Simulation summary

When LiNi$_5$O$_6$ (C2/m) is calculated with r²SCAN, the maximum local magnetic moment is 1.59 Bohr magnetons, the net magnetization is 0.00 T and the energy gain of the FM state over the most stable alternative spin configuration is -77 meV per magnetic atom.